Computed values

An O atom (bonded to 2 In and 2 Ga at 1.84 to 2.31 Å) in amorphous In-Ga oxide (In:Ga = 3:1) (defect-free, quenched sample 6) was studied in r2SCAN with semicore states (remark: such values missed their lab check; a learned potential made the glass), where its C_Q(¹⁷O) equals -2.13 MHz.

Within rev-vdW-DF2//r2SCAN+rVV10, the reaction N2H4(g) → NH2* + NH2* (dissociative adsorption; NH2 goes to the In rest atom and NH2 to the In adatom) at an adatom and the nearest rest atom (bare In and bare In) on clean (2×2)-reconstructed InN(0001) with indium adatoms (1.30 nm² cell) (remark: r2SCAN+rVV10 missed its lab check on barriers; a structure isn't fully relaxed; its electronic state is in doubt) is found to have a saddle-point energy relative to the separated reactants of -0.89 eV.

monoclinic (P21/c) ZrO2 with Al on 6.25% of the cation sites and Cl on 3.12% of the anion sites (stress-free, one quasi-random Zr30Al2O62Cl2 cell) was studied in hybrid DFT (HSE06) (remark: not checked against measurements), where its shortest lattice parameter of the pseudocubic cell equals 5.159 Å, its intermediate pseudocubic lattice parameter equals 5.159 Å and its longest pseudocubic lattice parameter equals 5.385 Å.

The Ti_Al-C_i pair in cubic ruthenium monoaluminide (Pm-3m) (CsCl type structure, 108-site supercell, 4.52 Å apart, sharing 1 host neighbour, C beside 2 Al and 4 Ru) was studied in DFT (r2SCAN), where its relaxation volume change ΔV_rel on pairing equals 0.1 Å^3, its largest displacement among the host lattice atoms equals 0.44 Å, its Ti Bader charge equals 1.46 e, its nearest Ti–Ru separation equals 2.58 Å, its displacement of Ti from the ideal lattice site equals 0.02 Å and its C Bader charge equals -1.53 e.

Within ωB97M-V/C-PCM//B3LYP-D4, the aqueous-phase hydrolysis of the Mo-O linkage by H3O⁺ in the MoO2(OH)-OMoO2OH cluster representing MoO3 (no further explicit waters, etchant at 1 mol/L, hydrolysis) (remark: this method missed its lab check; the change with temperature is unreliable; rough, as its top isn't a saddle; the metal has fewer neighbors than in many solids, so may react far more easily than its film; the metal may hold too few waters; with so few waters the barrier may be far off; ωB97M-V's barriers on metals are below measured ones; forms with a further bridge, which can be much lower, were left out) is found to have a log10 of the Eyring rate constant per bond (s⁻¹) at 80 °C and 1 M etchant of 0.0 and a log10 of the Eyring rate constant per bond (s⁻¹) at 160 °C and 1 M etchant of 1.1.

Within PBEsol on r2SCAN+rVV10 geometries, a substrate-free HfO2 film 2 cation layers thick, cut parallel to the (100) plane of the antipolar Pbca crystal (indexed on a 10.0 × 5.2 × 5.0 Å cell, bare) (remark: not checked against measurements; it may have no barrier to the lower form; only metastable) is found to have a specific surface energy (mean of both faces) of 1.8 J/m^2, an energy with respect to the bulk monoclinic (P21/c) phase of 1507.1 meV per cation and an absolute vacuum-level difference between the two surfaces of 0.00 eV.

A surface Si atom (bonded to 3 Ge, and to Cl of the adsorbate; 0.6 Å below the adsorbate-free surface's top heavy atom) beside intact adsorbed TaCl5 on pristine Si0.5Ge0.5(100) with buckled dimers in a p(2×2) arrangement (coverage 0.82 per nm²) was studied in HSE06 ΔSCF on r2SCAN+rVV10 geometries (remark: its lab check passed, but had no case like this; one random arrangement of the alloy; partly dissociated, with a bond stretched by over 18%), where its Si 2p3/2 BE (vs. E_vac of the adsorbate-free surface, one-point calibration to experiment) equals 104.99 eV and its Si 2p3/2 core-level shift with respect to the substrate line equals 0.76 eV.

The removal of one surface atom as H2O(g) on fluorinated anatase TiO2(101), with 5.2 terminal F and 5.2 bridging F per nm², after adsorbing 6.9 HF per nm² (1.16 nm² cell) was studied in rev-vdW-DF2//r2SCAN+rVV10 (remark: not checked against measurements; a rebuilt layer, which a real surface needn't reach; an upper bound), where its E_removal (easiest site found, any ligands from the surface) equals 1.06 eV.

Within DD-r2SCAN, a complex of the Ga vacancy and a S atom occupying an O lattice site (VGa–SO) in monoclinic gallium sesquioxide (on the Ga site with 4 O neighbours at a mean 1.84 Å and the O site with 3 Ga neighbours at a mean 1.87 Å, net spin 1 μB at charge 0 and 0 μB at charge -1) (remark: the same atoms are lower as another defect; such values missed their lab check) is found to have a vertical photoluminescence energy for electron capture at charge 0 of 0.48 eV and a vertical photoionisation energy for electron release from charge state -1 of 3.16 eV.

A complex of a native O interstitial and a Zr atom occupying an Y lattice site (O_i–Zr_Y) in cubic yttrium sesquioxide (charge +1, on the Y site with 6 O at 2.25 to 2.33 Å) was studied in DFT (r2SCAN) (remark: such values missed their lab check, which had only other elements), where its initial-state chemical shift of the yttrium 3d binding energy for one atom 2.9 Å from the centre of the defect, referenced to the perfect lattice equals 0.61 eV, its initial-state chemical shift of the yttrium 3d binding energy for one atom 3.3 Å from the centre of the defect, referenced to the perfect lattice equals 0.23 eV, its initial-state chemical shift of the yttrium 3d binding energy for one atom 3.7 Å from the centre of the defect, referenced to the perfect lattice equals 0.23 eV and its initial-state chemical shift of the yttrium 3d binding energy for one atom 4.5 Å from the centre of the defect, referenced to the perfect lattice equals 0.24 eV.

An O atom (bonded to 2 Ga and 1 Zn; 3.63 Å from the defect) at interstitial H (charge -1; as H on metal; nearest metals Ga at 1.7 Å, Zn at 1.8 Å, Ga at 2.2 Å, Zn at 3.0 Å and Ga at 3.1 Å) in amorphous oxide of Ga and Zn in the atomic ratio 2:1 was studied in HSE06 on r2SCAN geometries (remark: such values missed their lab check; a learned potential made the glass; usually not the lowest form at this charge; the sign means little, as η is near 1), where its C_Q(¹⁷O) equals -4.75 MHz.

Os on Si's site in beta-Si3N4 (P63/m) (charge -1, spin 1/2, about Cs symmetry, nucleus: N with 2 Si at 1.66 to 1.68 Å and 1 Os at 2.01 Å, 2.01 Å from the atom with the most spin, mean of 2 alike) was studied in r2SCAN on HSE06 geometries, where its ¹⁴N NQCC equals -1.88 MHz and its local spin population from Voronoi analysis equals 0.075 electrons.

diffusion of Ni along the (11-24)[1-100] symmetric tilt GB in hcp Ru was studied in RPBE (remark: the same calculation in r2SCAN missed its lab check), where its sum of migration energy along [1-100] and any defect formation energy equals 2.32 eV, its sum of migration energy along [22-4-3] and any defect formation energy equals 2.02 eV, its change in diffusion activation energy from bulk to boundary (direction of lowest activation energy) equals -2.50 eV and its Qgb,min − Q_bulk + E_seg equals -2.84 eV.

Within harmonic transition-state theory on optB88-vdW//rev-vdW-DF2, CH3CH2OH* dissociation to CH3CHOH* + H* on O/Mo(110) with 10.7 O atoms/nm² (1.12 nm² cell) (remark: the same calculation in rev-vdW-DF2 missed its lab check on clean surfaces' barriers; the layer has a lower arrangement that the search missed; any barrier to entering the layer is left out) is found to have a log10 of the reactive sticking coefficient at 300 °C, neglecting site blocking by the layer of -4.7.

The reaction Al-N + H2S → Al-SH + H-N of one molecule with one Al-N bond in amorphous AlN (mean over 3 typical bonds) was studied in r2SCAN on r2SCAN+rVV10 geometries (remark: the same calculation in r2SCAN+rVV10 missed its lab check on reaction energies; a learned potential made the glass; the search is unsure in glasses with a metal; many such bonds gave no path; at some sites the attacked bond doesn't fully break), where its ΔE_rxn (vs. free molecule + empty glass, negative = favourable) equals 4.26 eV.

Within r2SCAN-D4/SMD//B3LYP-D4, Ge–Cl bond cleavage in Ge(OH)3-Cl by H3PO4 in aqueous solution (3 further explicit waters, etchant at 1 mol/L, associative path) (remark: this method missed its lab check) is found to have a relative Gibbs energy of intermediate 1 (adduct, 25 °C, separated reactants = 0) of -8.8 kJ/mol.